HfPtNiZn [I-4m2] by PET-OMat-S (machine-learned potential) => ΔEf -0.68 eV/atom
magnesium zirconium titanium oxide (MgZrTiO5) [Cmc2_1, orthorhombic], substitutional nitrogen on the oxygen site (site 5 of 5), 3.33% N by MGGAC => total spin magnetic moment of the cell 1.015 Bohr magnetons, maximum site-projected spin moment 0.564 Bohr magnetons
VBaAs2O8 [C2/m, monoclinic] by PBEsol => B0 58 GPa
ScZr3S [Pm-3m] by r2SCAN => Poisson's ratio (Voigt–Reuss–Hill average) 0.264, longitudinal wave velocity of the polycrystalline aggregate 6.112 km s⁻¹, polycrystalline shear wave velocity 3.459 km s⁻¹, Debye temperature from elastic constants 401.5 K
Ba2PoMnO6 [Fm-3m], (110) surface, 11.6 Å film by HSE12 (remark: not the ground state) => valence band maximum below the vacuum level 5.65 eV
intermetallic LaYBi2 [R-3m, rhombohedral], neutral lithium at an interstitial site, 28-atom cell by PBEsol => average DOS within approximately ±0.4 eV of the Fermi level 0.201 states/eV per atom
InGa2AlAs4 [Amm2] by PBEsol => calculated widest DOS gap near the Fermi level EF 0.320 eV, calculated electronic gap between occupied and empty levels 0.320 eV
rubidium lanthanum osmium oxide (Rb2LaOsO6) [Fm-3m, cubic], substitutional barium on the lanthanum site, 1 in 4 by SevenNet-l3i5 (machine-learned potential) => ΔE_sub 3.28 eV
cesium manganese bismuth chloride (CsMnBiCl6) [P312, trigonal] by r2SCAN => total magnetic moment per atom 0.56 Bohr magnetons per atom
magnesium carbide (Mg2C3) [C2/m, monoclinic], (1 0 0)-oriented surface, 9.3 Å film by LDA => valence band maximum below the vacuum level 4.40 eV
Ti4WAl2C3 [R3m] by r2SCAN => average DOS within approximately ±0.4 eV of the Fermi level 0.331 states/eV per atom
ScPS4, Ti substituting for Sc in a sheet, 1 in 6 by r2SCAN+rVV10 => total spin magnetic moment of the cell 1 Bohr magnetons, maximum site-projected spin moment 0.825 Bohr magnetons
intermetallic MgMnAu14 [P4/mmm, tetragonal], neutral magnesium on the gold site (site 2 of 5), 32-atom cell, from the pure elements by r2SCAN => ΔEf -1.46 eV
AgVF6 [R-3], neutral F vacancy, 32-atom cell, from the pure elements by r2SCAN+D3(BJ)-ATM => ΔEf 2.94 eV
intermetallic HfIrAl5 [P4/mmm, tetragonal], substitutional niobium on the hafnium site, 1 in 4 by PBEsol => ΔE_sub 0.68 eV
Ga6N3P2As [C222, orthorhombic], substitutional mercury on the gallium site (site 2 of 2), 16.7% Hg by HSE06 (remark: doubtful: the cells may be in different spin or electronic states, so their differences needn't come from the stated change) => calculated widest DOS gap near the Fermi level EF 0.615 eV
Cd5Zn3Se2Te6 [R3m], neutral Se interstitial, 48-atom cell by HSE06 => calculated widest DOS gap near the Fermi level EF 1.185 eV, calculated electronic gap between occupied and empty levels 1.185 eV
calcium scandium selenide (CaScSe2) [P4/nmm, tetragonal], (1 0 0)-oriented surface, 6.0 Å film by vdW-DF-cx => vacuum work function 2.65 eV
Ti5HfN4O6 [Cm, monoclinic], substitutional phosphorus on the nitrogen site (site 1 of 4), 1 in 12 by PBEsol => ΔE_sub 2.91 eV
Al2PAs [R-3m, rhombohedral], neutral vacancy on the arsenic sublattice, 32-atom cell, from the pure elements by PBEsol+D3(BJ) (remark: doubtful: it includes the strain energy of another functional's geometry) => ΔEf 1.55 eV
CdCa2AsSb(1 0 0) surface [Cmc2_1, orthorhombic], 6.6 Å film by WC => EA 3.52 eV
Pt2La2SiGe3 [Amm2, orthorhombic] by r2SCAN => B0 110 GPa
indium aluminum antimonide (In6AlSb7) [Imm2, orthorhombic], neutral vacancy on the antimony sublattice (site 1 of 4), 28-atom cell, from the pure elements by AM05 (remark: doubtful: it includes the strain energy of another functional's geometry) => ΔEf 2.26 eV
intermetallic TiVFeCo [F-43m, cubic] by PBEsol => average DOS within approximately ±0.4 eV of the Fermi level 1.087 states/eV per atom, spin polarisation near the Fermi level 37.89 %, maximum site-projected spin moment 1.040 Bohr magnetons
A15 IrNb3, substitutional scandium on the niobium site, 1 in 24 by r2SCAN => ΔE_sub 0.09 eV
intermetallic Pd2NiAu [P4/mmm, tetragonal], substitutional zinc on the gold site, 1 in 8 by r2SCAN (remark: doubtful: the average over energy may be far from the value at the Fermi level itself, and can even change the other way) => spin polarisation near the Fermi level -60.32 %
intermetallic Co3PtNi2, (001) thin film, about 10 Å thick, with Cu for the outermost Co by PBEsol => average distance from each atom to its closest neighbor 2.480 angstrom, distance between the outermost atomic planes 8.917 angstrom, nearest-neighbour distance from a substitution site to the rest of the slab 2.539 angstrom
niobium germanide (NbGe) [P2_13, cubic] by LDA => calculated band gap 0.00 eV
mercury zinc sulfide (HgZn7S8) [Cm, monoclinic], neutral vacancy on the zinc sublattice (site 4 of 7), 32-atom cell, from the pure elements by HSE06 (remark: doubtful: it includes the strain energy of another functional's geometry) => ΔEf 5.29 eV
Y4SiPTe2 [P2/m], neutral Y vacancy (next to 2 P, 1 Si and 3 Te), 32-atom cell by LDA => average DOS within approximately ±0.4 eV of the Fermi level 0.215 states/eV per atom
double perovskite CoSr2TeO6, substitutional manganese on the cobalt site, 1 in 4 by HSE06 (remark: doubtful: it includes the strain energy of another functional's geometry) => ΔE_sub -0.96 eV
magnesium cadmium zinc sulfide (MgCd2ZnS4) [I-4, tetragonal], neutral zinc on the magnesium site, 32-atom cell, from the pure elements by LDA (remark: doubtful: it includes the strain energy of another functional's geometry) => ΔEf 1.52 eV